First-principles data

| crystal | symmetry | system | functional | remark | result |
|---|---|---|---|---|---|
| 4H-carborundum | - | palladium at an interstitial site | r2SCAN with HSE06 band edges | further charges may be stable | double donor level (+2/+1) above E_v 0.40 eV; double donor level (+2/+1) below E_c 2.74 eV; donor level (+1/0) above E_v 1.16 eV; donor level (+1/0) below E_c 1.98 eV |
| monoclinic hafnium dioxide | - | lanthanum-for-hafnium substitution, in the growth environment that most promotes this defect | r2SCAN with HSE06 band edges | - | formation energy (charge +1, Fermi level at VBM) 2.70 eV; formation energy (charge 0, Fermi level at VBM) 3.24 eV; formation energy (charge -1, Fermi level at VBM) 4.03 eV |
| barium orthoarsenate | R-3m, #166 | native oxygen interstitial | HSE06 | further charges may be stable | double donor level (+2/+1) above E_v 0.83 eV; double donor level (+2/+1) below E_c 5.45 eV; donor level (+1/0) above E_v 1.41 eV; donor level (+1/0) below E_c 4.87 eV; transition level (0/-2) above E_v 3.10 eV; transition level (0/-2) below E_c 3.18 eV |
| KSrF3 | Pmmn | Sr vacancy, in the growth that favours it most | r2SCAN with HSE06 band edges | By its imaginary polar vibration the perfect crystal would distort at 0 K, and these numbers are for the undistorted form | formation energy (charge 0, Fermi level at VBM) 2.85 eV; formation energy (charge -1, Fermi level at VBM) 4.22 eV; formation energy (charge -2, Fermi level at VBM) 5.86 eV |
| BaLaAuSeS2 | Cmcm, #63 | fluorine-for-selenium substitution | r2SCAN+rVV10 with HSE06 band edges | - | transition level (+1/-1) above E_v 1.35 eV; transition level (+1/-1) below E_c 1.08 eV |
| SrCa(CO3)2 | Pmc21, #26 | lithium-for-calcium substitution, in the growth environment that most promotes this defect | r2SCAN with HSE06 band edges | further charges may be stable | formation energy ΔE_f with the Fermi level at the center of the bandgap -0.58 eV |
| NiCu3 | R-3m | (0001) surface, ending in Cu over Ni | r2SCAN | - | workfunction 4.93 eV |
| TeSeO | P21/m, #11 | (001) face, Se termination above Te, from the bulk band edges | HSE06 | - | conduction band minimum below the vacuum level 4.33 eV |